First-principles data

| Compound | Space group | System | Theory | Remark | Result |
|---|---|---|---|---|---|
| gamma-InSe | R3m | interstitial Fe | r²SCAN+rVV10 with HSE06 band edges | a lower state may be missing | highest stable charge 2 e; lowest stable charge 0.00 e |
| cubic La2O3 | Ia-3 | C on La's site, on the 24d site with 6 O neighbours at a mean 2.45 Å | HSE | a lower state may be missing; this method missed its lab check | highest stable charge 1 e; lowest stable charge -1 e |
| zinc-blende BP | F4̄3m, cubic | Ar in an interstitial position (Arᵢ) | HSE | the carriers may be the host's own; a lower state may be missing; this method missed its lab check | highest stable charge 1 e; lowest stable charge 0.00 e |
| cubic Mg₃CdTe₄ | P4̄3m, cubic | C in an interstitial position (Cᵢ), an ordered alloy | DD-RSH-CAM | a lower state may be missing; a further charge may be stable; this method missed its lab check | highest stable charge 3 e; lowest stable charge -2 e |
| tetragonal rutile SnO₂ | - | Sr replacing Sn (Sr_Sn) | HSE | a charge may not be stable | highest stable charge 2 e |
| monoclinic ZrO₂ | - | As replacing O (As_O), on the 4e site with 3 Zr + 1 O neighbours at a mean 2.21 Å | HSE | not checked against measurements | highest stable charge 7 e |
| Al4Sb3As | P-43m | interstitial Mn, an ordered alloy | r²SCAN+rVV10 with HSE06 band edges | a lower state may be missing; a further charge may be stable | highest stable charge 2 e; lowest stable charge 0.00 e |
| tetragonal InAlP₂ | P4̄m2, tetragonal | Ru replacing In (Ru_In) | DD-RSH-CAM | - | highest stable charge 1 e; lowest stable charge -2 e |
| In3AlAs4 | P-43m | Cd on In's site, an ordered alloy | r²SCAN+rVV10 with HSE06 band edges | this method missed its lab check | highest stable charge 0.00 e; lowest stable charge -1 e |
| MgZnSe2 | P-4m2 | interstitial N, an ordered alloy | DD-RSH-CAM | a lower state may be missing; a charge may not be stable; this method missed its lab check | highest stable charge 2 e |
| cubic GaAl₃P₄ | P4̄3m, cubic | Sb replacing Al (Sb_Al), an ordered alloy | DD-RSH-CAM | - | highest stable charge 2 e |
| orthorhombic MgZnO₂ | Pmc2₁, orthorhombic | Rh replacing Zn (Rh_Zn), an ordered alloy | DD-RSH-CAM | a further charge may be stable | highest stable charge 3 e; lowest stable charge -1 e |
| C-type Sc₂O₃ | - | P replacing O (P_O) | DD-RSH-CAM | a further charge may be stable; this method missed its lab check | highest stable charge 7 e |
| zinc-blende ZnS | F-43m | interstitial Cr | DD-RSH-CAM | a lower state may be missing; a further charge may be stable; this method missed its lab check | highest stable charge 2 e; lowest stable charge 0.00 e |
| monoclinic BiSbTe₃ | P2/m, monoclinic | N replacing Te (N_Te), an ordered alloy, on the 2n site with 1 Sb + 2 Bi neighbours at a mean 3.04 Å | r²SCAN+rVV10 with HSE06 band edges | this method missed its lab check | highest stable charge 0.00 e; lowest stable charge -1 e |
| cubic MgZn₃Se₄ | P4̄3m, cubic | Zr replacing Zn (Zr_Zn), an ordered alloy | DD-RSH-CAM | - | highest stable charge 2 e; lowest stable charge 0.00 e |
| quartz-type GeO2 | - | Gd on Ge's site | HSE | the carriers may be the host's own; a charge may not be stable; not checked against measurements | highest stable charge 3 e |
| wurtzite BeO | P6₃mc, hexagonal | Br replacing O (Br_O) | r²SCAN with HSE06 band edges | this method missed its lab check | highest stable charge 1 e; lowest stable charge -1 e |